{"formula": "MgSc3Pd2", "case": "(110) film, about 12 Å thick, with Zn for the outermost Mg", "xc": "HSE06", "work function [eV]": 3.43}
{"formula": "UAs", "sg": "Fm-3m", "case": "Si substituting for As, 1 in 16", "xc": "LDA", "remark": "doubtful: it includes the strain energy of another functional's geometry", "substitution energy [eV]": 1.55}
{"formula": "Ga6Al2N5As3", "sg": "P1", "xc": "r2SCAN", "lattice constant a [Å]": 3.480, "lattice constant b [Å]": 6.703, "lattice constant c [Å]": 10.71}
{"formula": "Pd8Al", "case": "slab model of the (001) surface, film thickness ~8 Å", "xc": "HSE06", "density of states within about 0.2 eV of the Fermi level [states/eV per atom]": 0.693}
{"formula": "Ir2Ni5Ga", "sg": "Fmmm", "case": "Ge substituting for Ga, 1 in 4", "xc": "r2SCAN", "density of states within about 0.4 eV of the Fermi level [states/eV per atom]": 1.269}
{"formula": "CuIn2AsSe2", "sg": "I-4m2", "case": "(100) surface, 8.4 Å film", "xc": "r2SCAN+D4", "surface energy [J/m2]": 0.58}
{"formula": "IrNiSi", "sg": "F-43m", "case": "Ga_Si center, 1 of 8 replaced", "xc": "rev-vdW-DF2", "remark": "doubtful: it includes the strain energy of another functional's geometry", "substitution energy [eV]": 1.52}
{"formula": "ScPtNiGa", "sg": "P63mc", "case": "(10-10) surface, 3.6 Å film", "xc": "HISS+SOC", "remark": "doubtful: it includes the strain energy of another functional's geometry", "surface energy [J/m2]": 2.17}
{"formula": "α-cristobalite beryllium fluoride", "sg": "P4_12_12", "measured": "BeF2 (phase not stated): formation enthalpy -1027 kJ/mol (298 K)", "xc": "HSE06", "energy of formation [eV/atom]": -3.42}
{"formula": "VSnS4", "sg": "Pmn2_1", "case": "two-dimensional crystal, 2 layers thick", "xc": "r2SCAN+rVV10", "cleavage energy [J/m2]": 0.33}
{"formula": "CaMg5Pt6", "sg": "Cmmm", "xc": "optPBE-vdW", "density of states within about 0.4 eV of the Fermi level [states/eV per atom]": 0.244}
{"formula": "ordered InP0.75Sb0.25", "sg": "Amm2", "case": "As_Sb center, 1 of 4 replaced", "xc": "SCAN+rVV10", "remark": "doubtful: it includes the strain energy of another functional's geometry", "substitution energy [eV]": -0.54}
{"formula": "Ag3Cu2Al3 (11-20)", "sg": "R3m", "case": "film thickness 4.2 Å", "xc": "PBEsol", "work function [eV]": 4.41}
{"formula": "LiMg2Ni3H9", "sg": "P-3m1", "xc": "r2SCAN", "density of states within about 0.4 eV of the Fermi level [states/eV per atom]": 0.130, "energy of mixing from LiNiH3 and MgNiH3 in the Pm-3m structure [meV/atom]": -23.33}
{"formula": "VSn2TaTe5Se3", "sg": "Pm", "xc": "r2SCAN+D3(BJ)", "energy of formation [eV/atom]": -0.36}
{"formula": "CaC2-type barium peroxide", "case": "Si_O center, 1 of 16 replaced", "xc": "LDA", "remark": "doubtful: it includes the strain energy of another functional's geometry", "substitution energy [eV]": 4.92}
{"formula": "MgBe2Zn2S5 (11-20)", "sg": "R3m", "case": "film thickness 5.5 Å", "xc": "N12-SX", "theoretical smallest direct gap [eV]": 3.684}
{"formula": "Sc2HfP2", "sg": "P4/mbm", "case": "Te_P center, 1 of 16 replaced", "xc": "PBEsol", "substitution energy [eV]": 1.63}
{"formula": "Nb8Ru", "case": "slab model of the (101) surface, approx. thickness: 9 Å, orientation: {310} (parent cubic basis)", "xc": "vdW-DF3-opt1", "work function [eV]": 3.92}
{"formula": "MgGd3AlS7", "sg": "P6_3", "case": "neutral V_Gd center, simulation box of 24 atoms", "xc": "PBEsol", "mean outward shift of the defect site's first shell of neighbours [Å]": 0.113, "largest shift of a host atom [Å]": 0.348}
{"formula": "CaLaZnIn (110)", "sg": "F-43m", "case": "film thickness 5.3 Å", "xc": "PBEsol", "surface energy [J/m2]": 0.79}
{"formula": "BeTlCl3", "sg": "C2/m", "xc": "r2SCAN+rVV10", "energy of formation [eV/atom]": -1.55}
{"formula": "Co4Al5Si", "sg": "P-1", "xc": "HSE12s", "density of states within about 0.4 eV of the Fermi level [states/eV per atom]": 0.373}
{"formula": "Nb3WMo2 (010)", "sg": "Cm", "case": "film thickness 8.0 Å", "xc": "PBEsol", "density of states within about 0.2 eV of the Fermi level [states/eV per atom]": 1.045}
{"formula": "KNaCdSnS4", "sg": "I-4", "case": "(100) surface, 17.4 Å film", "xc": "HSE06", "surface energy [J/m2]": 0.31}
{"formula": "BaCuBiTe3 (010)", "sg": "P2_1/m", "case": "film thickness 8.8 Å", "xc": "HSE06", "electron affinity [eV]": 3.13}
{"formula": "InAl4N2P3", "sg": "R3m", "xc": "LDA", "volume [Å³/atom]": 16.8}
{"formula": "SrTa2O6", "sg": "C2/m", "case": "(010) surface, 7.7 Å film", "xc": "r2SCAN+rVV10", "ionization energy [eV]": 6.66}
{"formula": "YAuBi2", "case": "slab model of the (101) surface, film thickness ca. 8 Å, Miller indices {112} in the underlying tetragonal lattice, Sb substitution at the outermost Bi positions", "xc": "r2SCAN", "density of states within about 0.2 eV of the Fermi level [states/eV per atom]": 0.473}
{"formula": "Au2Al (010)", "sg": "Cmc2_1", "case": "film thickness 4.4 Å", "xc": "PBEsol", "density of states within about 0.2 eV of the Fermi level [states/eV per atom]": 0.326}
{"formula": "CdSn4Se5", "sg": "I4", "case": "neutral Cd_Se center (next to 2 Cd and 4 Sn), supercell size: 30 atoms, reference: pure elements", "xc": "MACE-MPA-0 (machine-learned potential)", "defect formation energy [eV]": 1.44}
{"formula": "CaAu3Sn3 (010)", "sg": "P2_1/m", "case": "film thickness 4.7 Å", "xc": "HSE06", "remark": "doubtful: it includes the strain energy of another functional's geometry", "surface energy [J/m2]": 0.56}